DFT results

DFT-r2SCAN gives ordered Zr0.8Ti0.2Fe (P4/mmm) a reflectance (λ = 450 nm) of 49 %, a reflectance (λ = 550 nm) of 50 %, a reflectance (λ = 633 nm) of 49 % and a reflectance (λ = 650 nm) of 50 %.

r²SCAN+rVV10 gives BaS2 (I4/mcm) a formation energy relative to the convex hull of 25 meV/atom, an atomization energy per atom of 4.47 eV per atom and a density of 4.09 g/cc. When BaS2 (YbS2 type, C2/c) is measured, the density is 3.84 g/cm³ (single crystal, X-ray density, X-ray diffraction).

DFT-r2SCAN gives MnRhGa2 (P4/mmm) a reflectance (λ = 450 nm) of 57 %, a reflectance (λ = 550 nm) of 55 %, a reflectance (λ = 633 nm) of 55 % and a reflectance (λ = 650 nm) of 56 %.

r²SCAN+U+rVV10 gives RbK2TiCl6 (P1) a ΔHf of -2.10 eV per atom.

r²SCAN+rVV10 predicts that C12H18F12FeN6Sb2 (R-3) has a main component Vzz of the EFG tensor at Fe of 0.173 ×10²¹ V/m², a Fe-site field-gradient asymmetry parameter of 0.00, a main component Vzz of the EFG tensor at Sb of -0.28 ×10²¹ V/m², a Sb-site field-gradient asymmetry parameter of 0.00, an abs(CQ) for Sb of 3.66 MHz and a maximum antimony nuclear quadrupole resonance (NQR) frequency of 1.10 MHz.

DFT-HSE06 gives Ba2CdPuS5 (Cmc21) a calculated bandgap energy of 1.52 eV.

DFT-r2SCAN gives Cs3TiF7 (P4/mbm) a bulk modulus K of 26 GPa.

DFT-r2SCAN gives AgZn2GaAl (P21/m) a main component Vzz of the EFG tensor at Al of 0.31 ×10²¹ V/m², an Al-site field-gradient asymmetry parameter of 0.77, an abs(CQ) for Al of 1.10 MHz and a maximum aluminum nuclear quadrupole resonance (NQR) frequency of 0.303 MHz.

DFT-r2SCAN gives YZnGa3 (C2) a nearest-neighbour Ga–Ga distance of 2.42 angstrom, a first-neighbor distance r(Zn–Ga) of 2.51 angstrom and a first-neighbor distance r(Y–Ga) of 3.09 angstrom.

r²SCAN+rVV10 predicts that Ba3ScSb3 (P21/c) has an electron DOS mass mde of 3.6 mₑ, a conduction-band effective DOS at 300 K of 1.7e+20 per cm³, an energy separation to the next conduction band of 0.00 eV, a valence-band hole effective mass of 1.7 mₑ, a hole density-of-states effective mass of 2.6 mₑ and an effective density of states in the valence band at 300 K of 1.1e+20 per cm³.

DFT-r2SCAN gives HfRh2Pd (P4/mmm) an orbital-resolved DOS at EF for Hf 5d (eV⁻¹ per Hf atom) of 0.32, an orbital-resolved DOS at EF for Rh 4d (eV⁻¹ per Rh atom) of 1.06 and an orbital-resolved DOS at EF for Pd 4d (eV⁻¹ per Pd atom) of 0.56.

DFT-r2SCAN predicts that Ti6CuGa (P4/mmm) has a number of 3d electrons per titanium atom in filled states of 3.0, an occupied Ti 3d band center relative to the Fermi level of -1.23 eV, a number of 3d electrons per copper atom in filled states of 9.6, an occupied Cu 3d band center relative to the Fermi level of -3.22 eV, a number of 4s electrons per gallium atom in filled states of 1.2 and an occupied Ga 4s band center relative to the Fermi level of -6.93 eV.

r²SCAN+U+rVV10 gives KCuFeCl5 (C2/c) an electron DOS mass mde of 2.5 mₑ, a conduction-band effective DOS at 300 K of 9.8e+19 per cm³, an energy distance to the next-lowest conduction band with the same spin orientation of 0.36 eV, a separation between Ec↑ and Ec↓ of 3.57 eV, a valence-band hole effective mass of 2.4 mₑ and a hole density-of-states effective mass of 2.2 mₑ.

DFT-r2SCAN predicts that NiCr2S4 (C2/m) has a main component Vzz of the EFG tensor at Ni of -1.69 ×10²¹ V/m², a Ni-site field-gradient asymmetry parameter of 0.81, an abs(CQ) for Ni of 6.60 MHz, a maximum nickel nuclear quadrupole resonance (NQR) frequency of 3.64 MHz, a main component Vzz of the EFG tensor at Cr of -1.19 ×10²¹ V/m² and a Cr-site field-gradient asymmetry parameter of 0.20.

r²SCAN+rVV10 gives ordered LaSb0.2P0.8 (C2/m) a modulus of rigidity (G) of 43.9 GPa, a tensile modulus of 109 GPa, a Poisson ratio (ν) of 0.25, a density of 5.38 g/cc, a K of 72.0 GPa and a universal anisotropy index A^U of 0.78.

DFT-r2SCAN predicts that La2Rh3PtGe4 (P-4m2) has a ΔHf of -0.95 eV per atom.